First-principles data

Compound & Symmetry & Theory & Remark & E_form [eV/atom] \\
\hline
InTeS2 & R-3m & BLYP & doubtful: it includes the strain energy of another functional's geometry & -0.20 \\
Ga4InMgO8 & F-43m & DFT-r2SCAN & - & -2.07 \\
CdZn4S3Te2 & Imm2 & DFT-HSE06 & - & -0.74 \\
Al2Si2S3O3 & P1 & DFT-r2SCAN & - & -1.81 \\
Fr2ScInCl6 & Fm-3m & DFT-HSE06 & - & -1.96 \\
CdPbP2 & I-42d & DFT-r2SCAN & - & 0.02 \\
IrMo2VZr2 & Cmcm & MS-B86bl & doubtful: it includes the strain energy of another functional's geometry & -0.41 \\
Al8RhNi3 & Pm-3m & MACE-MPA-0 (machine-learned potential) & - & -0.51 \\